crystal	symmetry	theory	net magnetic moment μ [μB/atom]
InAlO3	P6_3/mmc, No. 194	hybrid DFT (HSE06)	0.00